Within PBE0-D3(BJ)//ωB97X-D3(BJ), the reaction Hf(NH2)3(g) + e⁻ → Hf(NH2)2⁺(g) + NH2⁻(g) + e⁻ (remark: not checked against measurements) is found to have a 0 K thermochemical limit for the reaction of 9.95 eV.

An O atom (neighbours Ga at 1.87 Å (which has 3 O), In at 2.07 Å (4 O), In at 2.17 Å (5 O); 2.15 Å from the defect) at an O vacancy (charge +1; the missing O was bonded to 2 In and 1 Ga; nearest metals Ga at 1.9 Å, In at 2.2 Å, In at 2.6 Å, In at 3.5 Å and In at 3.7 Å) in amorphous oxide with a metal composition of In:Ga:Zn = 3:1:1 was studied in r2SCAN (remark: a learned potential made the glass; it may ionize in a larger cell; this form is never the stable one in HSE06), where its s-orbital spin population in the atom's PAW sphere equals 0.012 electrons and its p-orbital spin population in the atom's PAW sphere equals 0.027 electrons.

Within r2SCAN+rVV10, an inhibitor layer of butylamine (bound by BuNH2 → C4H10N* + ½ H2) on bare Ru(0001) (1.57 nm² cell, 0.6 molecules per nm²) is found to have a fraction of surface area covered by the molecules' vdW spheres of 0.21, a diameter of the widest gap between adsorbed molecules of 8.9 Å and a mean height of the topmost atoms of the molecules above the surface of 4.5 Å.

interstitial O in amorphous In-Ga-Zn oxide (In:Ga:Zn = 10:1:1) (at a site where it rests at charge 0 as a peroxide ion, with O bonded to In at 2.13 Å, In at 2.20 Å, and O bonded to In at 2.14 Å, In at 2.29 Å, In at 2.47 Å) was studied in HISS (remark: a learned potential made the glass; not checked against measurements, and a related check on crystals missed; one site in one model), where its (2-/0) level's depth below the conduction band minimum equals 1.15 eV and its (2-/0) level relative to the valence band maximum equals 1.84 eV.

Within ωB97M-V//r2SCAN+rVV10 with a CCSD(T) cluster correction, the reaction SnH3* → SnH* + H2(g) (elimination from an adsorbed fragment; the group's H leaves with one of its own H atoms) at two bonded surface atoms (Ge-SnH3 and Ge-H) on otherwise H-terminated Si(110) (1.25 nm² cell) (remark: not checked against measurements; the surface rearranged as it relaxed) is found to have a reaction energy ΔEr to the isolated products of 0.60 eV, a ΔE_rxn (adsorbed products, before desorption) of 0.53 eV and an energy of desorption of the gaseous product of 0.06 eV.

The metal atom (of those within 4 Å) whose 1s level changes most at interstitial H (charge +1) in amorphous oxide with a metal composition of In:Ga:Zn = 4:2:3 was studied in LAK on r2SCAN geometries (remark: such values missed their lab check, which had only other elements; a learned potential made the glass; some sites aren't minima in HSE06; some sites include a lasting rearrangement of the glass), where its mean absolute ¹¹⁵In NQCC (C_Q) for 9 sites occupied by In equals 198 MHz, its unsigned quadrupolar coupling C_Q of the ¹¹⁵In nucleus, lowest value among 9 sites where the species is In equals 39 MHz, its unsigned quadrupolar coupling C_Q of the ¹¹⁵In nucleus, greatest value among 9 sites where the species is In equals 345 MHz, its ¹¹⁵In C_Q magnitude std. dev. (1σ, 9 In sites) equals 88 MHz, its mean magnitude of the ¹¹⁵In quadrupolar coupling constant C_Q over the 5 sites coordinated by 5 O equals 205 MHz and its mean magnitude of the ¹¹⁵In quadrupolar coupling constant C_Q over the 3 sites coordinated by 6 O equals 192 MHz.

Within r2SCAN+rVV10, a shorted capacitor of polar (Pca21) Hf0.5Zr0.5O2 (001) between Si-ended CoSi2(001) electrodes (16 cation planes thick, ordered alloy, fluorite-type CoSi2 strained to fit the film, abrupt single-domain model, polarization counted from cubic fluorite) (remark: not checked against measurements) is found to have a lower principal epitaxial strain of the electrode on the film (tensile positive) of -5.1 % and a max. principal electrode strain for lattice matching to the film (tensile > 0) of -1.2 %.

The reaction O-H* + Ru(EtCp)2 → O-Ru(EtCp)* + EtCpH (Ru(EtCp)2 = bis(ethylcyclopentadienyl)ruthenium) on methylated a-SiO2 (SiOCH model) with 2.8 Si-CH3 and 1.4 OH per nm² (1.45 nm² cell, gas at 10 Pa) was studied in transition-state theory on rev-vdW-DF2//r2SCAN+rVV10 (remark: not checked against measurements; one patch of a glass that a learned potential made; the slab may have a lower form), where its Ea,des of the gaseous product at 250 °C (Arrhenius) equals 1.50 eV and its log10 of the desorption rate constant of the gaseous product in s⁻¹ at 250 °C equals 4.7.

Within HSE06, La on Al's site in YAl3N4 (space group Cm) (an ordered alloy, on the 2a site with 4 N neighbours at a mean 1.96 Å, with the pure elements as reservoirs) (remark: a hybrid suits this metal reservoir poorly; not checked against measurements) is found to have a formation energy for EF in the middle of the band gap of 0.52 eV, an equilibrium charge state for a mid-gap Fermi level of 0.00 e and an E_form at the VBM (q = 0) of 0.52 eV.

Within B3LYP-D4/C-PCM with no outer waters, aqueous [TiF3(H2O)3]⁺ (distorted octahedral, singlet) is found to have a bond distance R(Ti–F) of 1.780 Å, a min. Ti–water bond length of 2.107 Å and a max. titanium–water bond length r(Ti–Ow) of 2.116 Å.

Within r2SCAN+rVV10//rev-vdW-DF2, CH3C(CH)CH3 surface species on a TaSi2(10-12) slab with silicon termination (remark: the same calculation in rev-vdW-DF2 missed its lab check) is found to have an E_f (vs. CH4(g), H2(g)) of 2.86 eV.

The reaction HfCp2Me2 → Hf(C5H5)Me2* + C5H5* (HfCp2Me2 = bis(cyclopentadienyl)dimethylhafnium) on clean Cu(111) (0.88 nm² cell) was studied in rev-vdW-DF2//r2SCAN+rVV10 (remark: not checked against measurements), where its final-state energy with products adsorbed, relative to reactants at infinite separation equals -0.42 eV.